Simulation summary

* monoclinic PdRh<sub>2</sub>PtAg<sub>2</sub> intermetallic in C2/m: MACE-MPA-0 (machine-learned potential) transverse speed of sound in a polycrystal 2.129 km/s, elastic Debye temperature 283.7 K
* Hg5SSeTe3 in Cm, Bi substituting for Te (site 3 of 3), 1 in 9: optB88-vdW (remark: doubtful) net spin moment of the cell 0.253 μB, largest spin moment on one atom 0.072 μB
* (110) monoclinic niobium telluride Nb<sub>2</sub>Te<sub>3</sub> surface in P2<sub>1</sub>/m, film thickness 9.5 Å: HISS ionization potential 4.2 eV
* Y5AuTe4, (001) surface slab, ca. 9 Å thick, in the ordered crystal's own setting, outermost Y sites occupied by Sc: DFT-r2SCAN work function 3.3 eV